Simulation summary

Q: What does Stillinger-Weber (force field) give for Cd3SSe2 (100) in I-4m2 (8.6 Å thick film)?
A: The surface formation energy is 0.82 J/m2.